We ran r2SCAN + transition-state theory with a kT/h prefactor on a Si dangling bond (backed by three Si, a model of the Pb1 centre) near the interface of SiO2 on Si(001) (model 3) (1.0 Å into the Si from interface 1, total charge 0, reaction: Si• + H2 → Si-H + H) (remark: one path at one site in one model; the same calculation in HSE06 missed its lab check) and found that its log10 of the forward rate constant (s⁻¹) from the ZPE-corrected barrier at 125 °C is -1.0 and its log10 of the forward rate constant (s⁻¹) from the ZPE-corrected barrier at 400 °C is 4.9.
When an O vacancy near the interface of amorphous SiO2 on amorphous InGaZnO4 (model 2) (1.8 Å into the amorphous SiO2 from interface 1, total charge 0, reaction: Si-Si + NH3 → Si-NH2 + H-Si) is calculated with r2SCAN+rVV10 + transition-state theory with a kT/h prefactor (remark: one path at one site in one model; may include a change elsewhere in the stack; more than one step, with one saddle converged; not checked against measurements), the log10 of the forward rate constant (s⁻¹) from the ZPE-corrected barrier at 125 °C is 6.9, the log10 of the forward rate constant (s⁻¹) from the ZPE-corrected barrier at 400 °C is 9.6, the log10 k_−1 (k_−1 in s⁻¹, reverse step, ZPE-corrected) at 125 °C is -21.3 and the log10 k_−1 (k_−1 in s⁻¹, reverse step, ZPE-corrected) at 400 °C is -7.1.
When a regular Si-O bond near the interface of nitrided SiO2 on 4H-SiC(11-20) (0.7 Å into the amorphous SiO2 from interface 1, total charge 0, reaction: Si-O + H2 → Si-H + H-O) is calculated with HISS + transition-state theory with a kT/h prefactor (remark: one path at one site in one model; not checked against measurements), the log10 of the forward rate constant (s⁻¹) from the ZPE-corrected barrier at 125 °C is -20.6, the log10 of the forward rate constant (s⁻¹) from the ZPE-corrected barrier at 400 °C is -6.7, the log10 k_−1 (k_−1 in s⁻¹, reverse step, ZPE-corrected) at 125 °C is 5.5 and the log10 k_−1 (k_−1 in s⁻¹, reverse step, ZPE-corrected) at 400 °C is 8.7.
We ran r2SCAN + transition-state theory with a kT/h prefactor on a regular Si-Si bond near the SiO₂/strained-Si₀.₇₅Ge₀.₂₅(001) interface (lattice-matched in plane to Si) (1.6 Å into the Si0.75Ge0.25 from interface 1, total charge +1, reaction: Si-H-Si → Si-Si + H on a nearby anion) (remark: one path at one site in one model; not checked against measurements) and found that its log10 of the forward rate constant (s⁻¹) from the ZPE-corrected barrier at 125 °C is -3.9 and its log10 of the forward rate constant (s⁻¹) from the ZPE-corrected barrier at 400 °C is 3.2.
We ran HISS + transition-state theory with a kT/h prefactor on a Si dangling bond back-bonded to three Si atoms near the interface of a Si(001)/SiO₂/HfO₂ stack (0.4 Å into the Si from interface 1, the upper (001) face of Si against SiO2, total charge +1, reaction: Si-H + H in a bond of the channel → bare Si + H2) (remark: one path at one site in one model; the same calculation in HSE06 missed its lab check) and found that its log10 of the forward rate constant (s⁻¹) from the ZPE-corrected barrier at 125 °C is 1.0, its log10 of the forward rate constant (s⁻¹) from the ZPE-corrected barrier at 400 °C is 6.1, its log10 k_−1 (k_−1 in s⁻¹, reverse step, ZPE-corrected) at 125 °C is 6.5 and its log10 k_−1 (k_−1 in s⁻¹, reverse step, ZPE-corrected) at 400 °C is 9.3.
When a near-interface Si dangling bond backed by three N, Si₃N₄ on the polar faces of Al₀.₂₅Ga₀.₇₅N (1.0 Å into the amorphous Si3N4 from interface 2, the N face, (000-1), of Al0.25Ga0.75N against Si3N4, total charge 0, reaction: among the atoms of Si• + HCl, a step that breaks N-Si and Si-H and forms N-H and Si-Cl) is calculated with HISS + transition-state theory with a kT/h prefactor (remark: one path at one site in one model; a more direct path may be much lower; the dangling bond's spin starts on another atom; not checked against measurements), the log10 of the forward rate constant (s⁻¹) from the ZPE-corrected barrier at 125 °C is -0.3 and the log10 of the forward rate constant (s⁻¹) from the ZPE-corrected barrier at 400 °C is 5.3.
We ran RPBE + transition-state theory with a kT/h prefactor on an O vacancy near the interface of amorphous HfO2 on amorphous In3GaZn2O8 (0.5 Å into the amorphous In3GaZn2O8 from interface 1, total charge 0, reaction: the O vacancy + H2 → 2 H on its cations) (remark: one path at one site in one model; not checked against measurements) and found that its log10 of the forward rate constant (s⁻¹) from the ZPE-corrected barrier at 125 °C is 0.8, its log10 of the forward rate constant (s⁻¹) from the ZPE-corrected barrier at 400 °C is 6.0, its log10 k_−1 (k_−1 in s⁻¹, reverse step, ZPE-corrected) at 125 °C is 4.1 and its log10 k_−1 (k_−1 in s⁻¹, reverse step, ZPE-corrected) at 400 °C is 7.9.
We ran RPBE + transition-state theory with a kT/h prefactor on an As DB (AsGaIn back-bonded) near Al₂O₃/In₀.₅Ga₀.₅As(001) with As termination (1.3 Å into the In0.5Ga0.5As from interface 1, the upper As-terminated (001) face of In0.5Ga0.5As against Al2O3, total charge 0, reaction: As-H → bare As + H in a nearby bond) (remark: one path at one site in one model; the bonds that change differ from those named; a higher saddle may be missing; not checked against measurements) and found that its log10 of the forward rate constant (s⁻¹) from the ZPE-corrected barrier at 125 °C is 1.2, its log10 of the forward rate constant (s⁻¹) from the ZPE-corrected barrier at 400 °C is 6.2, its log10 k_−1 (k_−1 in s⁻¹, reverse step, ZPE-corrected) at 125 °C is 5.5 and its log10 k_−1 (k_−1 in s⁻¹, reverse step, ZPE-corrected) at 400 °C is 8.8.